AgP2VSe6 [C2], sheet, 2 layers
functional: HSE03
maximum site-projected spin moment: 1.966 μB

Cd1 S2 Zn1 [R3m], (11$\bar{2}$0) face, d$_{slab}$ = 8.0 Å
functional: PBEsol+D3(BJ)
electron affinity (EA): 4.2 eV

fcc Cu
functional: TPSS
mean density of states in a window of roughly ±0.4 eV centred on E$_F$: 0.293 states/eV per atom

TiTa3C3 [R3m], (11-20) surface, 6.1 Å film
functional: DFT (LDA)
mean density of states in a window of roughly ±0.2 eV centred on E$_F$: 0.669 states/eV per atom